Within PBEsol on r2SCAN+rVV10 geometries, RP-phase Sr5Ti4O13 co-doped with 1 La at the Sr site and 1 Sc at the Ti site per 2 f.u. (lowest arrangement found, stress-free, space group P1, the ideal Ruddlesden-Popper cell's axes a ≤ b) (remark: not checked against measurements) is found to have a mean Born effective charge of Sr along a of 2.47 e, a mean Born effective charge of Sr along b of 2.46 e, a mean Born effective charge of Sr along c of 2.71 e, a mean Born effective charge of La along a of 4.01 e, a mean Born effective charge of La along b of 4.26 e and a mean Born effective charge of La along c of 4.16 e.